{"compound": "Al(CH3)Cl2/Co(0001) adsorption system", "method": "rev-vdW-DF2", "remark": "a bond is so stretched that an adsorbate may be little more than its pieces; some starts fell apart, so it may be short-lived", "ΔE_ZPE upon adsorption [eV]": 0, "net Bader charge of the adsorbate [e]": 0.03, "ΔΦ_ads at an area of 0.85 nm² per adsorbate [eV]": -0.26, "highest adsorbate normal-mode frequency (harmonic approximation) [cm-1]": 3024}